Computed values

crystal & symmetry & system & theory & result \\
\hline
MnAlN2 & I-42d & (102) surface & DFT (r2SCAN) & surface energy 1.82 J/m2 \\
NiYLaS$_5$ & #14 & - & r²SCAN+rVV10 & net moment 0.00 μB/atom \\
Mn$_2$BiLuSi$_2$O$_{10}$ & #5 & - & hybrid DFT (HSE06) & energy of formation -2.45 eV/atom \\
SnZrS$_3$ & #62 & - & DD-RSH-CAM with spin-orbit coupling & calculated excess of the least direct gap over the band gap by DD-RSH-CAM 0.00 eV \\